Within PBE+rVV10L, a (110) slab of ordered In0.5Al0.5N in I-42d, tetragonal (5.0 Å slab) is found to have an electron affinity of 4.38 eV.
ordered K0.5Rb0.5H in P4/mmm, tetragonal was studied in PBE, where its calculated widest gap near the Fermi level equals 2.337 eV and its calculated gap between filled and empty levels equals 2.337 eV.